Simulation summary

Crystal; System; Method; Remark; ¹⁷O quadrupolar coupling constant C_Q [MHz]
a-InGaZnO₄ at a low density of 4.75 g/cm³; "O atom (bonded to 3 In; 3.19 Å from the defect) at interstitial H (charge -1; as H on metal; nearest metals Zn at 1.7 Å, In at 2.2 Å, In at 2.2 Å, Ga at 2.9 Å and In at 3.3 Å)"; LAK on r²SCAN geometries; "such values missed their lab check; a learned potential made the glass; usually not the lowest form at this charge; includes a lasting rearrangement of the glass"; 3.69